First-principles data

Q: What does DD-PBE0 on HSE06 geometries give for an interstitial Mo atom in 4H-SiC (4H polytype, charge +2, spin 1, about Cs symmetry, nucleus: Si with 4 C at 1.88 to 1.89 Å, 3.66 Å from the atom with the most spin, mean of 2 alike) (remark: the ground state is unsure)?
A: The net spin on the atom (in its Voronoi cell) is 0.007 electrons.

Task: estimate the r2SCAN on HSE06 geometries result for Sr on Hf's site next to interstitial Cu in monoclinic HfO2 (space group P21/c) (charge 0, spin 1/2, about C1 symmetry, nucleus: Cu with 4 O at 1.90 to 1.93 Å and 2 Hf at 2.55 Å, part of the defect and with the most spin).
Answer: net spin on the atom (in its Voronoi cell) 0.562 electrons